Simulation summary

We ran DFT-r2SCAN on laurionite-type lead hydroxyiodide and found that its enthalpy of formation is -1.1 eV per atom.